crystal & symmetry & system & functional & remark & result \\
\hline
RhYSi & Pnma & r2SCAN structure, axes b < a < c & r2SCAN with spin–orbit coupling + Boltzmann transport with a constant mean free path & the same calculation in r2SCAN missed its lab check & ordinary low-field Hall coefficient R$_H$ for B ∥ a at 295 K (negative for electrons) 2.48 ×10⁻¹⁰ m³/C; weak-field ordinary Hall coefficient at 295 K with the magnetic field along the b axis 2.38 ×10⁻¹⁰ m³/C; ordinary Hall coefficient R$_0$ in the low-field limit (T = 295 K, H ∥ c, negative for electrons) -3.71 ×10⁻¹⁰ m³/C; ordinary R$_H$ at 295 K (low-field limit, directional average, negative if electron-like) 0.382 ×10⁻¹⁰ m³/C \\
NiCaGe$_2$ & Cmcm & r2SCAN structure, axes c < a < b & LAK + Boltzmann transport with a constant relaxation time & the same calculation in r2SCAN missed its lab check on Hall coefficients for a constant mean free path; a component's sign depends on the scattering that is assumed & ordinary low-field Hall coefficient R$_H$ for B ∥ a at 295 K (negative for electrons) 2.33 ×10⁻¹⁰ m³/C; weak-field ordinary Hall coefficient at 295 K with the magnetic field along the b axis 0.459 ×10⁻¹⁰ m³/C; ordinary Hall coefficient R$_0$ in the low-field limit (T = 295 K, H ∥ c, negative for electrons) 0.793 ×10⁻¹⁰ m³/C; ordinary R$_H$ at 295 K (low-field limit, directional average, negative if electron-like) 1.20 ×10⁻¹⁰ m³/C \\
NiMg$_2$La & Cmcm & r2SCAN structure, axes a < c < b & r2SCAN with spin–orbit coupling + Boltzmann transport with a constant mean free path & the same calculation in r2SCAN missed its lab check; a component's sign depends on the scattering that is assumed; so anisotropic that a polycrystal's value can lie far from the mean & ordinary low-field Hall coefficient R$_H$ for B ∥ a at 295 K (negative for electrons) 9.05 ×10⁻¹⁰ m³/C; weak-field ordinary Hall coefficient at 295 K with the magnetic field along the b axis 1.08 ×10⁻¹⁰ m³/C; ordinary Hall coefficient R$_0$ in the low-field limit (T = 295 K, H ∥ c, negative for electrons) -2.65 ×10⁻¹⁰ m³/C; ordinary R$_H$ at 295 K (low-field limit, directional average, negative if electron-like) 2.50 ×10⁻¹⁰ m³/C \\
shandite Sn$_2$Ni$_3$S$_2$ & - & r2SCAN structure & r2SCAN with spin–orbit coupling + Boltzmann transport with a constant relaxation time & the same calculation in r2SCAN missed its lab check on Hall coefficients for a constant mean free path & ordinary low-field Hall coefficient R$_H$ for B ∥ a at 295 K (negative for electrons) -7.30 ×10⁻¹⁰ m³/C; ordinary Hall coefficient R$_0$ in the low-field limit (T = 295 K, H ∥ c, negative for electrons) -11.7 ×10⁻¹⁰ m³/C; ordinary R$_H$ at 295 K (low-field limit, directional average, negative if electron-like) -8.76 ×10⁻¹⁰ m³/C \\
ZnPt$_5$As & P4/mmm & r2SCAN structure & LAK + Boltzmann transport with a constant relaxation time & the same calculation in r2SCAN missed its lab check on Hall coefficients for a constant mean free path & ordinary low-field Hall coefficient R$_H$ for B ∥ a at 295 K (negative for electrons) 3.68 ×10⁻¹⁰ m³/C; ordinary Hall coefficient R$_0$ in the low-field limit (T = 295 K, H ∥ c, negative for electrons) 2.59 ×10⁻¹⁰ m³/C; ordinary R$_H$ at 295 K (low-field limit, directional average, negative if electron-like) 3.31 ×10⁻¹⁰ m³/C \\
Lu5Pt3 & P63/mcm & r2SCAN structure & LAK + Boltzmann transport with a constant mean free path & the same calculation in r2SCAN missed its lab check; a component's sign depends on the scattering that is assumed & ordinary low-field Hall coefficient R$_H$ for B ∥ a at 295 K (negative for electrons) 1.20 ×10⁻¹⁰ m³/C; ordinary Hall coefficient R$_0$ in the low-field limit (T = 295 K, H ∥ c, negative for electrons) -0.801 ×10⁻¹⁰ m³/C; ordinary R$_H$ at 295 K (low-field limit, directional average, negative if electron-like) 0.532 ×10⁻¹⁰ m³/C \\
BaCd2 & Imma & r2SCAN structure, axes a < b < c & r2SCAN + Boltzmann transport with a constant mean free path & this method missed its lab check; the mean Hall coefficient's sign depends on the scattering that is assumed; the bands' parts of the mean Hall coefficient nearly cancel, so unequal scattering could change even its sign & ordinary low-field Hall coefficient R$_H$ for B ∥ a at 295 K (negative for electrons) -3.79 ×10⁻¹⁰ m³/C; weak-field ordinary Hall coefficient at 295 K with the magnetic field along the b axis 4.64 ×10⁻¹⁰ m³/C; ordinary Hall coefficient R$_0$ in the low-field limit (T = 295 K, H ∥ c, negative for electrons) -12.1 ×10⁻¹⁰ m³/C; ordinary R$_H$ at 295 K (low-field limit, directional average, negative if electron-like) -3.73 ×10⁻¹⁰ m³/C \\
BaSb$_3$ & C2/m & r2SCAN structure, axes c < b < a & PBEsol + Boltzmann transport with a constant mean free path & the same calculation in r2SCAN missed its lab check; without dispersion, so weakly bound layers or chains may lie too far apart; the mean Hall coefficient's sign depends on the scattering that is assumed; so anisotropic that a polycrystal's value can lie far from the mean & ordinary R$_H$ at 295 K (low-field limit, directional average, negative if electron-like) -28.5 ×10⁻¹⁰ m³/C \\